Simulation summary

C6H8N10 (P21/c); r2SCAN+D4; ΔH_f -0.15 eV/atom
LiFeBO3 (C2/c); r2SCAN+U; ΔH_f -2.00 eV/atom